Computed values

1. pair of bare Ru(0001) and, as its reference, amorphous SiO2 with 4.1 OH/nm², initial uptake of WF6 with no inhibitor, 10 Pa precursor partial pressure: transition-state theory on optB88-vdW//r2SCAN+rVV10 (no better than guessing on published processes) (remark: r2SCAN+rVV10 missed its lab check on sticking probabilities; first steps on ideal surfaces, not a film's selectivity; one patch of a glass that a learned potential made; the limits are for a further step that takes 1 s or no time; the slab has a lower form; this approach missed its lab check on selectivity; uptake on Ru(0001) may be too high) lower bound on log10(r_uptake on Ru(0001) / r_uptake on SiO2) at 250 °C -1.4, lower bound on log10(r_uptake on Ru(0001) / r_uptake on SiO2) at 400 °C -3.6, lower bound on log10(r_uptake on Ru(0001) / r_uptake on SiO2) at 550 °C -5.0, maximum log10 ratio of uptake rates, Ru(0001) over SiO2, at 250 °C (upper bound) 6.3, maximum log10 ratio of uptake rates, Ru(0001) over SiO2, at 400 °C (upper bound) 5.8, maximum log10 ratio of uptake rates, Ru(0001) over SiO2, at 550 °C (upper bound) 5.1